DFT results

ωB97X-D3(BJ) gives the reactant-side complex (gas-phase ligand exchange, SiH3I + AlH3 → SiH4 + AlH2I) (spin multiplicity 1) a Si-I bond length (bond that breaks during the reaction) of 2.46 angstrom, a Mayer bond order for the silicon–iodine bond that undergoes cleavage in the reaction of 1.03, an Al-H bond length (bond that breaks during the reaction) of 1.60 angstrom, a Mayer bond order for the aluminum–hydrogen bond that undergoes cleavage in the reaction of 0.91, a Si-H bond distance (bond that forms during the reaction) of 2.93 angstrom and a Mayer bond index of the Si-H bond that the reaction creates of 0.04.